| Formula | Space group | Theory | Result |
|---|---|---|---|
| monoclinic Zn₂InSbO₆ | C2/c, No. 15 | r2SCAN shifted to the HSE06 gap | refractive index at 589 nm (nearly perpendicular to the bc plane) 1.92; refractive index at 589 nm (at 10° from c) 1.93; refractive index at 589 nm (along b) 1.94 |
| trigonal AcRuTlH₆ | P3m1, No. 156 | r2SCAN shifted to the HSE06 gap | refractive index at 589 nm (across c) 3.29; refractive index at 589 nm (along c) 3.20 |
| Tl2HgSnI4 | C2/m | r2SCAN+rVV10 shifted to the HSE06 gap | refractive index at 589 nm (at 8° from a) 3.00; refractive index at 589 nm (nearly perpendicular to the ab plane) 3.07; refractive index at 589 nm (along b) 3.18 |
| hexagonal Na₃Ca₃AlSb₄ | P6₃mc, No. 186 | r2SCAN+rVV10 shifted to the HSE06 gap | refractive index at 589 nm (across c) 3.52; refractive index at 589 nm (along c) 3.40 |
| Cs2RbCrO4 | C2 | r2SCAN+U shifted to the HSE06 gap | refractive index at 589 nm (at 7° from a) 1.77; refractive index at 589 nm (nearly perpendicular to the ab plane) 1.77; refractive index at 589 nm (along b) 1.79 |
| monoclinic Li₂Tl₂PuSe₄ | C2/m, No. 12 | r2SCAN+rVV10 shifted to the HSE06 gap | refractive index at 589 nm (nearly perpendicular to the bc plane) 2.79; refractive index at 589 nm (at 3° from c) 3.00; refractive index at 589 nm (at 5° from b) 3.21 |
| trigonal Ac₂HgO₂S₂ | P3̄m1, No. 164 | r2SCAN+rVV10 shifted to the HSE06 gap | refractive index at 589 nm (across c) 2.04; refractive index at 589 nm (along c) 2.47 |
| monoclinic Sr₆P₂NCl₃ | C2/m, No. 12 | r2SCAN+rVV10 shifted to the HSE06 gap | refractive index at 589 nm (perpendicular to the ab plane) 2.34; refractive index at 589 nm (along b) 2.43; refractive index at 589 nm (along a) 2.43 |
| triclinic C₁₆H₁₇CuNO₄S | P1̄, No. 2 | r2SCAN+rVV10 shifted to the HSE06 gap | refractive index at 589 nm (at 51° from a) 1.66; refractive index at 589 nm (at 39° from a) 1.76; refractive index at 589 nm (at 42° from b) 1.84 |
| orthorhombic C₅H₅Cs | Pnma, No. 62 | r2SCAN+rVV10 shifted to the HSE06 gap | refractive index at 589 nm (along a) 1.73; refractive index at 589 nm (along b) 1.85; refractive index at 589 nm (along c) 1.81 |
| monoclinic NiIrO₄ | P2/c, No. 13 | r2SCAN+U shifted to the HSE06 gap | refractive index at 589 nm (at 23° from a) 4.01; refractive index at 589 nm (along b) 3.74; refractive index at 589 nm (at 24° from c) 4.42 |
| AcTeF | P63/mmc | r2SCAN shifted to the HSE06 gap with spin–orbit coupling | refractive index at 589 nm (across c) 2.59; refractive index at 589 nm (along c) 2.80 |